[mBJ] Mg4CuGaO6 (space group P2/m, #10), under 4 GPa pressure (remark: doubtful): harmonic mean of the directional hole effective masses = 4.667 m_e
[r²SCAN+rVV10] ordered Sn0.5Si0.5O2 (space group R-3m, #166), under 4 GPa pressure (remark: doubtful): harmonic mean of the directional hole effective masses = 3.750 m_e